First-principles data

| compound | space group | case | theory | remark | result |
|---|---|---|---|---|---|
| ilmenite-type zinc tin trioxide | No. 148 | uniaxial ε_[0001] = +3.6%, ε⊥ = 0 | WC | without LO-TO splitting | ω_max(Γ) 576 cm^-1 |
| Hf2Mn3Ga | R-3m | -0.5% biaxial strain in the (0001) plane | HSE06 | - | softest optical mode frequency at q = 0 (negative if unstable) 123.6 cm^-1 |